First-principles data

1. amorphous InGaZnO4, O atom (bonded to 2 In, 1 Ga and 1 Zn at 1.86 to 2.59 Å), defect-free, quenched sample 7: LAK on r2SCAN geometries (remark: such values missed their lab check; a learned potential made the glass) quadrupole coupling C_Q of ¹⁷O -2.02 MHz